First-principles data

When the (10-10) face of trigonal PtCrSb$_{2}$ (No. 164) (7.1 Å thin film) is calculated with PBEsol, the work function is 4.7 eV. We ran PBE on a 2D sheet of monoclinic HfSnS$_{2}$Se$_{2}$ (No. 10) (number of layers: 1) and found that its work function is 6.0 eV.